Computed values

Q: What does r²SCAN give for dissolved Zr in WC (P-6m2) (rich limits set by the pure elements or spontaneous vacancies, ignoring other compounds) (remark: this method missed its lab check; may not be converged with the cell's size; this route is in doubt)?
A: The W-rich equilibrium activation enthalpy of diffusion via V_W, with its most stable site as the zero of energy is 9.70 eV and the Q (V_W mechanism, equilibrium, C-rich, from the most stable site) is 9.24 eV.

Q: What does optB86b-vdW on r2SCAN geometries give for dissolved V in W2C (P-31m) (rich limits set by the pure elements or spontaneous vacancies, ignoring other compounds) (remark: the same calculation in r2SCAN missed its lab check)?
A: The W-rich equilibrium activation enthalpy of diffusion via V_W, with its most stable site as the zero of energy is 4.24 eV and the Q (V_W mechanism, equilibrium, C-rich, from the most stable site) is 4.16 eV.

Task: estimate the PBEsol on r2SCAN geometries result for dissolved Sc in WSi2 (I4/mmm) (rich limits set by the pure elements or spontaneous vacancies, ignoring other compounds) (remark: the same calculation in r2SCAN missed its lab check; may not be converged with the cell's size; this route is in doubt).
Answer: W-rich equilibrium activation enthalpy of diffusion via V_W, with its most stable site as the zero of energy 9.80 eV and Q (V_W mechanism, equilibrium, Si-rich, from the most stable site) 8.42 eV